DFT results

Formula, Case, Functional, Remark, Result
"Ru(0001), with a quarter layer of O in hcp hollows (2×2)", "band of the Al-C stretch of CH3 bonded to Al and Ru (mixed with the Al-O stretch of O bonded to Al and three Ru; the higher in wavenumber of 2 such; one mode per cell) at the reacting site after the step AlMe3 → AlMe2* + Me*, A_cell = 1.0 nm²", r2SCAN+rVV10, the product may have lower forms, ⟨d⟩ of the stretching bonds 1.989 Å; Cartesian interatomic force constant along the bond 8.8 eV/Å²; fraction of the band's vibrational character from the assigned motion 51 %
Q³ α-cristobalite SiO2(101) surface (4.9 SiOH nm⁻²), "band of the symmetric B-Cl stretch of Cl bonded to B (mixed with the skeletal bend at B bonded to two Cl and O; motion of the slab's own bonds; one mode per cell) at the reacting site after the step O-H* + BCl3 → O-BCl2* + HCl, A_cell = 1.6 nm²", PBEsol, the product may have lower forms, ⟨d⟩ of the stretching bonds 1.757 Å
"hydroxylated α-Al2O3(0001), with 15.3 bridging OH per nm²", "band of the C-C stretch of CH bonded to two C and Ru (mixed with the bend of CH bonded to two C and Ru; the lower in wavenumber of 2 such; 2 modes per cell) at the reacting site after the step O-H* + Ru(EtCp)2 → O-Ru(EtCp)* + EtCpH, 1.4 nm² cell", r2SCAN+rVV10, the product may have lower forms, ⟨d⟩ of the stretching bonds 1.438 Å; Cartesian interatomic force constant along the bond 26.8 eV/Å²; fraction of the band's vibrational character from the assigned motion 52 %
(001) facet of monoclinic HfO2 hydroxylated to 7.6 bridging OH sites per nm², "band of the antisymmetric Si-C stretch of CH3 bonded to Si (mixed with the rock of CH3 bonded to Si; 2 modes per cell) at the reacting site after the step O-H* + SiMe3(NMe2) → O-SiMe3* + HNMe2, A_cell = 1.1 nm²", r2SCAN+rVV10, the product may have lower forms, ⟨d⟩ of the stretching bonds 1.869 Å; Cartesian interatomic force constant along the bond 14.7 eV/Å²; fraction of the band's vibrational character from the assigned motion 53 %
bare W(110), "band of the antisymmetric C-H stretch of CH3 bonded to C (2 modes per cell) at the reacting site after the step EtSH → SEt* + H* (EtSH dissociates at a bond to H), 1.1 nm² cell", rev-vdW-DF2, the product may have lower forms, ⟨d⟩ of the stretching bonds 1.102 Å
β-Si3N4(0001) with 6.0 NH2 and 6.0 NH per nm², "band of the antisymmetric Si-Cl stretch of Cl bonded to Si (one mode per cell) at the reacting site after the step N-H* + SiHCl3 → N-SiHCl2* + HCl, 1.5 nm² cell", rev-vdW-DF2, the product may have lower forms, ⟨d⟩ of the stretching bonds 2.075 Å
otherwise Cl-terminated Si(001)-2×1, "band of the Si-Cl stretch of Cl bonded to Si (one mode per cell) at the reacting site after the step SiHCl3(g) → SiHCl2* + Cl* (at the two atoms of one dimer (bare Si and bare Si)), A_cell = 2.4 nm²", PBEsol, the product may have lower forms, ⟨d⟩ of the stretching bonds 2.068 Å
"Si0.5Ge0.5(100) with each dimer bearing OH at its Si end and H at its Ge end, on alternating sides from dimer to dimer along the row", "band of the symmetric Si-C stretch of CH3 bonded to Si (mixed with the symmetric Si-O stretch of O bonded to two Si; the higher in wavenumber of 2 such; one mode per cell) at the reacting site after the step O-H* + SiMe3(NMe2) → O-SiMe3* + HNMe2, A_cell = 1.2 nm²", PBEsol, one random arrangement of the alloy; the product may have lower forms, ⟨d⟩ of the stretching bonds 1.873 Å
"TiN(111), with a full layer of NH in the places of the next N", "band of the N-H stretch of NH bonded to three Ti (7 modes per cell) at the reacting site before the step N-H* + MoO2Cl2 → N-MoO2Cl* + HCl, 0.9 nm² cell", PBEsol, an idealized termination, ⟨d⟩ of the stretching bonds 1.024 Å
clean Ir(111), "band of the antisymmetric C-H stretch of CH3 bonded to Pt (6 modes per cell) at the reacting site after the step Pt(MeCp)Me3 → C9H15Pt* + H* (Pt(MeCp)Me3 dissociates at a C-H bond of the ring's methyl), A_cell = 1.0 nm²", PBEsol, the product may have lower forms, ⟨d⟩ of the stretching bonds 1.102 Å
amorphous InGaZnO4 with 6.9 OH per nm², "band of the symmetric Si-H stretch of SiH2 bonded to two O (one mode per cell) at the reacting site after the step O-SiH2(NEt2)* + H2O → O-SiH2(OH)* + HNEt2 (earlier: SiH2(NEt2)2 binds at O-H and loses NEt2 as HNEt2), 1.2 nm² cell", rev-vdW-DF2, "one small patch, and a learned potential made the glass; the product may have lower forms", ⟨d⟩ of the stretching bonds 1.503 Å
bare Al(111), "band of the C-O stretch of CO bonded to Mo (the higher in wavenumber of 2 such; one mode per cell) at the reacting site after the step Mo(CO)6 → Mo(CO)5* + CO*, 1.1 nm² cell", r2SCAN+rVV10, the product may have lower forms, ⟨d⟩ of the stretching bonds 1.148 Å; Cartesian interatomic force constant along the bond 101.6 eV/Å²